Calculations on Ti2NbC (C2/m) with r2SCAN (remark: without LO-TO splitting) yield a highest phonon wavenumber at q = 0 (without LO–TO splitting) of 644 cm^-1.

Calculations on RhAsSe (P213) with r2SCAN with spin–orbit coupling (remark: The undoped crystal's own electrons and holes change the coefficient by 10 μV/K or more up to 10¹⁸ per cm³ at 900 K, and the second set's often at heavier doping and lower temperature too. Those values hang on the gap, and on giving electrons and holes the same relaxation time. r2SCAN usually makes a gap too narrow. HSE06 gives these bands a gap of 1.47 eV) yield a carrier concentration n = p in the undoped material at 600 K of 9.4e+15 cm⁻³ and a carrier concentration n = p in the undoped material at 900 K of 6.6e+17 cm⁻³.

With r2SCAN, we obtain for Hf2ON2 (I4/mmm) a mean coefficient of linear thermal expansion at 100 K of -0.6 ×10⁻⁶ K⁻¹, a mean coefficient of linear thermal expansion at 200 K of 0.1 ×10⁻⁶ K⁻¹, a mean coefficient of linear thermal expansion at 300 K of 0.9 ×10⁻⁶ K⁻¹, a mean coefficient of linear thermal expansion at 400 K of 1.4 ×10⁻⁶ K⁻¹, a mean coefficient of linear thermal expansion at 500 K of 1.7 ×10⁻⁶ K⁻¹ and a mean coefficient of linear thermal expansion at 700 K of 2.1 ×10⁻⁶ K⁻¹.

Calculations on holes in Ge2SeS (Pmc21) with r2SCAN with spin–orbit coupling (remark: The undoped crystal's own electrons and holes change the coefficient by 10 μV/K or more up to 10¹⁸ per cm³ at 900 K, and the second set's often at heavier doping and lower temperature too. Those values hang on the gap, and on giving electrons and holes the same relaxation time. r2SCAN usually makes a gap too narrow. HSE06 gives these bands a gap of 1.51 eV) yield a 300 K Seebeck coefficient when doped to 1e+18 carriers per cubic centimeter of 576 μV/K, a 300 K Seebeck coefficient when doped to 1e+19 carriers per cubic centimeter of 379 μV/K, a 300 K Seebeck coefficient when doped to 1e+20 carriers per cubic centimeter of 193 μV/K and a 300 K Seebeck coefficient when doped to 1e+21 carriers per cubic centimeter of 66 μV/K.

Calculations on mobile holes (h⁺) in In2TiO5 (Pnma) with r2SCAN with spin–orbit coupling (remark: The holes are so heavy that they may hop rather than move in bands, which the calculation assumes) yield a 300 K Seebeck coefficient when doped to 1e+18 carriers per cubic centimeter of 789 μV/K, a 300 K Seebeck coefficient when doped to 1e+19 carriers per cubic centimeter of 591 μV/K, a 300 K Seebeck coefficient when doped to 1e+20 carriers per cubic centimeter of 393 μV/K and a 300 K Seebeck coefficient when doped to 1e+21 carriers per cubic centimeter of 198 μV/K.

With r2SCAN+rVV10, we obtain for Y2Te3 (C2/m) (at 300 K) a grain-interior phonon thermal conductivity parallel to a at 100 nm grain size of 2.3 W/m·K, a lattice thermal conductivity along the b axis within a single 100 nm grain of 2.0 W/m·K and a lattice thermal conductivity κ_L of an individual 100 nm crystallite along the c axis of 1.9 W/m·K.

With r2SCAN, we obtain for TaMnCoAl (F-43m) (at 600 K) a cubic force at classical thermal amplitudes (% of harmonic) of 13, a four-phonon percentage of the total scattering rate of heat-carrying phonons of 3 and a percentage of lattice thermal conductivity from wave-like tunnelling of 1.

With r2SCAN+U, we obtain for Fe2Al9Si4O24 (C2/m) (remark: has imaginary modes) a phonon ω_min (imaginary modes negative) of -371 cm^-1.

Calculations on holes in ZnSe (R3m) with HSE06 with spin–orbit coupling yield a 300 K Seebeck coefficient when doped to 1e+18 carriers per cubic centimeter of 492 μV/K, a 300 K Seebeck coefficient when doped to 1e+19 carriers per cubic centimeter of 300 μV/K, a 300 K Seebeck coefficient when doped to 1e+20 carriers per cubic centimeter of 134 μV/K and a 300 K Seebeck coefficient when doped to 1e+21 carriers per cubic centimeter of 34 μV/K.

With HSE06 with spin–orbit coupling, we obtain for Ba8Bi4O17 (P1) an intrinsic Seebeck coefficient at 900 K of -116 μV/K.

With r2SCAN with spin–orbit coupling, we obtain for mobile holes (h⁺) in Mg2AlSbO6 (R3) a 900 K Seebeck coefficient when doped to 1e+18 carriers per cubic centimeter of 888 μV/K, a 900 K Seebeck coefficient when doped to 1e+19 carriers per cubic centimeter of 690 μV/K, a 900 K Seebeck coefficient when doped to 1e+20 carriers per cubic centimeter of 491 μV/K and a 900 K Seebeck coefficient when doped to 1e+21 carriers per cubic centimeter of 295 μV/K.

Calculations on PrFeGe3 (I4mm) with r2SCAN yield an average on-site force constant of Pr of 94 N/m, an average on-site force constant of Fe of 205 N/m and an average on-site force constant of Ge of 107 N/m.

With r2SCAN, we obtain for rock-salt LuS (Fm-3m) a √⟨u²⟩ per Cartesian component for Lu at 298 K of 0.087 Å and a √⟨u²⟩ per Cartesian component for S at 298 K of 0.076 Å.

Calculations on Al3O4F (Cc) with r2SCAN yield a √⟨u²⟩ per Cartesian component for Al at 298 K of 0.057 Å, a √⟨u²⟩ per Cartesian component for O at 298 K of 0.061 Å and a √⟨u²⟩ per Cartesian component for F at 298 K of 0.072 Å.

Calculations on beta-InSe (P6_3/mmc) with HSE06 with spin–orbit coupling yield a S_undoped(600 K) with DOS scattering of -962 μV/K and a S_undoped(900 K) with DOS scattering of -653 μV/K.

Calculations on MnZr(AsO4)2 (I-4m2) with r2SCAN+U yield a c_v at 298 K of 0.515 J/g·K.